Simulation summary

Fr2YbCl4 [I4/mmm] by r2SCAN+rVV10 => electron effective mass for density of states calculations 0.37 m0, electron effective density of states (Nc) at room temperature 5.7e+18 per cm³, energy difference between the first and second conduction bands 0.77 eV, valence-band density-of-states effective mass 37 m0, valence band effective density of states Nv at room temperature 5.7e+21 per cm³, energy separation between the two highest valence bands 0.00 eV
trigonal Tl₆Si₂O₇ [P3̄] by r2SCAN => electron effective mass for density of states calculations 0.46 m0, electron effective density of states (Nc) at room temperature 7.9e+18 per cm³, energy difference between the first and second conduction bands 0.39 eV, effective mass of a hole (m*h) 1.1 m0, valence-band density-of-states effective mass 2.0 m0, valence band effective density of states Nv at room temperature 6.8e+19 per cm³
trigonal YZrIrO₆ [P3̄1c] by r2SCAN => electron effective mass for density of states calculations 12 m0, electron effective density of states (Nc) at room temperature 1.1e+21 per cm³, energy offset of the next same-spin conduction band 0.07 eV, effective mass of a hole (m*h) 6.3 m0, valence-band density-of-states effective mass 9.4 m0, valence band effective density of states Nv at room temperature 7.3e+20 per cm³
rhombohedral Li₇UO₆ [R3] by r2SCAN+U => electron effective mass for density of states calculations 2.4 m0, electron effective density of states (Nc) at room temperature 9.4e+19 per cm³, energy offset of the next same-spin conduction band 0.10 eV, energy offset to the CBM of the other spin channel 0.11 eV, valence-band density-of-states effective mass 26 m0, valence band effective density of states Nv at room temperature 3.4e+21 per cm³